At the PBEsol on HSE06 geometries level, Ti on Ga's site in β-Ga2O3 (space group C2/m) (charge 0, spin 1/2, on the Ga site with 6 O at a mean 2.00 Å, about Cs symmetry, nucleus: Ga with 4 O at 1.83 to 1.87 Å, 3.32 Å from the atom with the most spin) (remark: the isotropic part lacks core polarization) shows an isotropic ⁶⁹Ga hyperfine coupling a of 41.9 MHz and an axial ⁶⁹Ga hyperfine coupling b (A∥ = a + 2b) of 0.51 MHz.
At the HSE06 level, Li on Ga's site next to Mn on Ga's site in wurtzite GaN (space group P63mc) (charge -2, spin 2, about Cs symmetry, nucleus: Ga with 4 N at 1.89 to 1.97 Å, 3.13 Å from the atom with the most spin, mean of 2 alike) (remark: the isotropic part lacks core polarization) shows an isotropic ⁶⁹Ga hyperfine coupling a of 10.7 MHz and an axial ⁶⁹Ga hyperfine coupling b (A∥ = a + 2b) of 0.76 MHz.